Relaxed structures from a DFT study of Fe on Ga's site next to S on O's site in Ga2O3 (C2/m); on the O site with 3 Ga at a mean 1.91 Å and the Ga site with 6 O at a mean 2.00 Å

They can include metastable forms, forms that only their symmetry keeps from distorting, and reference structures, such as a clean host or a free molecule. Many lattices were held, and may come from another functional. Learned potentials proposed many of the starting structures, and made any amorphous part.

A supercell with the defect (1 Fe, 67 Ga, 101 O and 1 S atoms, charge +2, net moment 5 μB), relaxed in HSE06:
170
Lattice="-3.3507 -4.5598 -11.2842 -1.3888 -12.1593 5.641 -10.8679 6.0797 -5.6454" pbc="T T T"
Ga -13.536 -1.516 -15.262
Ga -13.522 1.522 -15.268
O -13.071 -4.55 -13.496
O -13.061 -1.511 -13.495
O -13.036 1.524 -13.506
Ga -10.176 -0.026 -12.955
Ga -10.169 -3.057 -12.949
O -9.18 -4.574 -12.659
O -9.184 -1.538 -12.649
Ga -13.396 -6.071 -12.35
Ga -13.366 -3.023 -12.332
Ga -13.384 0.013 -12.343
O -11.517 -6.08 -11.662
O -5.385 -4.558 -11.655
O -11.506 -3.052 -11.652
O -11.499 -0.005 -11.645
O -13.587 -7.595 -10.948
O -7.433 -6.093 -10.944
O -13.577 -4.572 -10.941
O -7.439 -3.05 -10.927
O -13.55 -1.512 -10.918
Ga -11.743 -10.673 -10.252
Ga -11.722 -7.596 -10.258
Ga -5.542 -6.013 -10.257
Ga -11.667 -4.574 -10.26
Ga -5.544 -3.024 -10.24
Ga -11.678 -1.523 -10.237
Ga -11.669 1.508 -10.246
Ga -8.942 -9.155 -10.078
O -9.8 -7.584 -9.941
O -3.636 -6.071 -9.929
O -9.758 -4.578 -9.908
O -9.779 -1.537 -9.899
O -9.756 1.514 -9.937
Ga -8.754 -6.09 -9.634
Ga -8.777 -3.051 -9.632
Ga -8.815 -0.018 -9.581
O -12.043 -12.181 -9.08
O -12.017 -9.132 -9.106
O -5.844 -7.522 -9.106
O -12.028 -6.088 -9.092
O -5.903 -4.529 -9.081
O -12.029 -3.061 -9.104
O -5.892 -1.527 -9.055
O -12.008 -0.004 -9.062
O -11.992 3.036 -9.107
O -6.379 -10.116 -8.646
S -7.781 -9.352 -8.157
O -8.302 -6.061 -7.85
O -8.336 -3.014 -7.853
O -8.326 -12.237 -7.813
O -8.351 0.003 -7.821
Ga -11.529 -3.076 -7.358
Ga -11.571 -9.144 -7.334
Ga -5.405 -7.549 -7.313
Ga -11.546 -6.112 -7.329
Ga -5.431 -4.533 -7.312
Ga -5.431 -1.516 -7.281
Ga -11.563 -0.003 -7.287
Ga -11.532 3.05 -7.344
O -4.467 -12.134 -7.093
O -10.552 -10.655 -7.061
O -10.511 -7.648 -7.095
Ga -5.375 -10.589 -7.042
O -4.414 -9.065 -6.97
O -4.429 -6.04 -7.011
O -10.556 -4.592 -7.027
O -4.433 -3.029 -7.009
O -10.607 -1.536 -6.979
O -10.594 1.517 -6.981
O -10.57 4.575 -7.038
Ga -8.663 -13.755 -6.685
Ga -8.65 -4.509 -6.7
Ga -2.519 -3.042 -6.707
Ga -8.677 -1.51 -6.674
Ga -8.673 1.527 -6.676
Fe -8.655 -7.459 -6.555
Ga -8.719 -10.806 -6.539
O -12.899 -3.09 -6.077
O -6.775 -13.681 -5.998
O -12.88 -9.121 -6.027
O -6.724 -7.573 -5.968
O -12.878 -6.102 -6.025
O -6.776 -4.546 -6.016
O -6.782 -1.516 -5.998
O -6.79 1.517 -5.986
O -6.771 -10.669 -5.869
O -8.821 -9.143 -5.312
O -2.674 -4.557 -5.3
O -8.85 -3.017 -5.282
O -2.685 -1.523 -5.297
O -8.851 -0.004 -5.265
O -8.854 3.024 -5.277
O -8.841 -12.202 -5.217
O -8.823 -6.028 -5.239
Ga -13.05 -7.613 -4.622
Ga -6.892 -6.066 -4.58
Ga -6.935 -3.023 -4.609
Ga -6.949 -0.004 -4.581
Ga -6.953 3.023 -4.589
Ga -6.935 -12.172 -4.514
Ga -6.937 -9.126 -4.522
O -5.029 -15.201 -4.279
O -5.017 -12.16 -4.284
O -11.126 -7.593 -4.321
O -5.003 -6.083 -4.254
O -11.17 -4.541 -4.288
O -5.022 -3.045 -4.274
O -5.032 -0.005 -4.285
O -5.017 -9.132 -4.241
O -11.225 -1.492 -4.23
O -11.217 1.511 -4.211
Ga -4.044 -13.686 -3.988
Ga -4.015 -10.652 -3.969
Ga -10.168 -9.123 -3.991
Ga -4.021 -7.609 -3.983
Ga -10.193 -6.056 -3.959
Ga -4.015 -4.557 -4.021
Ga -10.188 -3.021 -3.986
Ga -4.037 -1.519 -4.018
Ga -10.179 0.009 -3.977
O -7.291 -4.55 -3.47
O -7.307 -10.638 -3.378
O -7.286 -7.588 -3.423
O -7.282 -1.528 -3.433
O -7.292 1.51 -3.429
O -3.516 -4.575 -2.262
O -3.565 -13.685 -2.223
O -3.574 -10.66 -2.205
O -9.737 -9.124 -2.215
O -3.57 -7.61 -2.192
O -9.714 -6.065 -2.204
O -9.723 -3.026 -2.22
O -3.569 -1.516 -2.245
O -3.561 1.484 -2.219
Ga -6.863 -4.553 -1.713
Ga -6.816 -1.531 -1.664
Ga -6.827 -10.639 -1.616
Ga -6.836 -7.587 -1.641
O -5.827 -12.157 -1.372
O -5.84 -9.106 -1.356
O -5.839 -6.056 -1.38
O -11.984 -4.534 -1.406
O -5.83 -3.063 -1.377
Ga -3.914 -12.183 -1.058
Ga -3.948 -9.157 -1.078
Ga -10.063 -7.602 -1.062
Ga -3.916 -6.077 -1.105
Ga -10.075 -4.547 -1.059
Ga -3.898 -3.031 -1.149
Ga -3.924 -0.021 -1.06
O -8.197 -7.621 -0.376
O -8.163 -4.551 -0.38
O -2.019 -3.015 -0.413
O -2.02 -6.083 -0.252
O -4.055 -4.548 0.213
O -10.235 -6.072 0.345
O -4.081 -10.642 0.354
O -4.059 -7.556 0.408
Ga -2.162 -7.759 0.848
Ga -2.181 -4.416 0.947
Ga -2.208 -10.687 1.041
O -6.481 -6.161 1.279
O -6.418 -9.134 1.371
Ga -5.428 -10.653 1.654
Ga -5.43 -7.627 1.694
O -2.529 -12.18 2.194
O -2.55 -9.106 2.161
Ga -2.087 -12.148 3.973
Ga -2.124 -9.104 3.951
